| compound | space group | system | theory | remark | result |
|---|---|---|---|---|---|
| regular Ga-O bond near the interface of amorphous SiO2 on β-Ga2O3(-201) | - | 0.0 Å into the β-Ga2O3 from interface 1, total charge 0, reaction: Ga-O + H2 → Ga-H + H-O | RPBE | one path at one site in one model; the bonds that change differ from those named; not checked against measurements | formation energy of the initial state from the neutral site and gas-phase H2 1.19 eV; transition-state energy relative to the isolated neutral site and gas-phase H2 1.25 eV; relative energy of the final state (zero: separated neutral site and H2 gas molecule) 0.25 eV |
| NH2/NH-terminated amorphous Si3N4 (4.3 NH2/nm², 4.3 NH/nm²) | - | reaction N-H* + Ru(acac)3 → N-Ru(acac)2* + Hacac (Ru(acac)3 = tris(acetylacetonato)ruthenium), lateral cell area 2.33 nm², under 10 Pa of gas | transition-state theory on HSE06-D3(BJ)//r²SCAN+rVV10 | r2SCAN+rVV10 missed its lab check on sticking probabilities; its edge-sharing tetrahedra may be unusually reactive; one patch of a glass that a learned potential made; the slab has a lower form | lg(r_net / s⁻¹) per site, competing pathways excluded, T = 150 °C -8.8; lg(r_net / s⁻¹) per site, competing pathways excluded, T = 250 °C -7.8; lg(r_net / s⁻¹) per site, competing pathways excluded, T = 350 °C -7.2; lg(r_net / s⁻¹) per site, competing pathways excluded, T = 450 °C -6.7 |
| the aqueous cleavage of the Si-Si bond of SiH2F-SiH3 (a cluster model of silicon) by OH⁻ | - | 3 further explicit waters, etchant at 1 mol/L, associative path | ωB97M-V/SMD//B3LYP-D4 | this method missed its lab check; no saddle was found, so a constrained structure stands in for it; in ωB97M-V/SMD it lies below a neighboring minimum, so is no barrier from that side | Gibbs free energy of the first transition state (Si-O bond formation and H transfer) relative to the separated reactants at 25 °C 31.7 kJ mol⁻¹ |
| O vacancy in amorphous In–Ga–Zn–O with a cation ratio In:Ga:Zn of 2:1:3 | - | number of atoms: 162, sample index: 2 | DD-PBE0 + transition-state theory with r²SCAN prefactors | a learned potential made the glass; not checked against measurements; corrected for the glass's own relaxation | common logarithm of the defect's effective diffusion coefficient in cm² s⁻¹, 300 °C, EF = EC, trapping at charge 0 included -8.5 |
| intermediate in the aqueous cleavage of the Si-Si bond of SiH2(SiH3)-SiH3 (a cluster model of silicon) by water (helped by F⁻) | - | 3 further explicit waters, etchant at 1 mol/L, direct path with no adduct; at this point: with the bond broken and a new group on the center | ωB97M-V/SMD//B3LYP-D4 | - | WBI(Si–Si_leaving) 0.03; net atomic charge of the silicon centre from intrinsic atomic orbitals 0.84 e; IAO atomic charge on the departing Si atom -0.24 e; Si-O Wiberg bond order (new bond) 0.75 |
| Ta2Si | I4/mcm | 0.2 at.% excess Ta | RPBE + transition-state theory with r²SCAN vibrations | the same calculation in r2SCAN missed its lab check on diffusion in compounds; a lower path may exist | activation energy for net-transport (non-tracer) diffusion of Ta along the c axis at 300 °C 2.21 eV; log10 D_Ta (cm²/s) at 100 °C, ∥ c, net transport, not tracer -33.5; log10 D_Ta (cm²/s) at 300 °C, ∥ c, net transport, not tracer -23.0; log10 D_Ta (cm²/s) at 400 °C, ∥ c, net transport, not tracer -20.2 |
| a-InGaZnO4 | - | O atom (bonded to 2 In, 1 Ga and 1 Zn; 3.25 Å from the defect) at interstitial H (charge -1; as a hydroxyl; nearest metals Zn at 2.3 Å, Ga at 2.3 Å, Ga at 2.5 Å, Ga at 2.6 Å and Zn at 2.9 Å) | HSE06 on r²SCAN geometries | such values missed their lab check; a learned potential made the glass; it may ionize in a larger cell; metals trap two of the electrons, and in HSE06 such forms are almost never as stable as charge +1 | nuclear quadrupole coupling constant C_Q of ¹⁷O 2.01 MHz |
| Si(100)-(2×1), with one H on each dimer atom | - | surface Si atom (bonded to 3 Si, and to Si of the adsorbate; 0.1 Å above the adsorbate-free surface's top heavy atom) beside the adsorbed product of the step Si-H* + SiH(NMe2)3 → Si-SiH(NMe2)2* + HNMe2, coverage 0.85 per nm² | HSE06 ΔSCF on r²SCAN+rVV10 geometries | its lab check passed, but had no case like this; the product may have lower forms | BE(Si 2p3/2) relative to E_vac of the surface prior to adsorption (single-line experimental calibration) 103.89 eV; ΔBE(Si 2p3/2) vs. the substrate peak -0.02 eV |